Calculated properties

Formula & Symmetry & Case & Functional & Quadrupole coupling constant of ⁶⁷Zn [MHz] & net unpaired spin inside the atomic Voronoi polyhedron [electrons] \\
\hline
B4 ZnO & - & vanadium substitutional on zinc, charge +1, spin 1, about C3v symmetry, nucleus: Zn with 4 O at 1.96 to 2.02 Å, 3.26 Å from the atom with the most spin, mean of 3 alike & r²SCAN on HSE06 geometries & 9.39 & 0.003 \\
InGaZnO$_{4}$ & P2/m, monoclinic & complex of a lithium substitutional on zinc and a lithium substitutional on zinc, Ga and Zn ordered in rows, charge -1, spin 1/2, about Cs symmetry, nucleus: Zn with 4 O at 1.96 to 2.03 Å, 4.11 Å from the atom with the most spin, mean of 2 alike & PBEsol on HSE06 geometries & -7.88 & 0.004 \\